When an O atom (bonded to 1 In, 1 Ga and 1 Zn; 2.65 Å from the defect) at an O vacancy holding two H (charge 0; as two H on metals; the missing O was bonded to 2 Ga and 1 Zn; nearest metals Ga at 1.9 Å, Zn at 2.1 Å, Ga at 2.5 Å, Ga at 3.1 Å and Zn at 3.4 Å) in glassy InGaZnO4 is calculated with r²SCAN (remark: not checked against measurements; a learned potential made the glass; with the core hole its sign may differ), the O 1s binding energy shift in the initial-state approximation, relative to the O mean in the pristine film is 0.02 eV and the O 1s BE shift (initial state only, same atom, defective minus pristine) is 0.16 eV.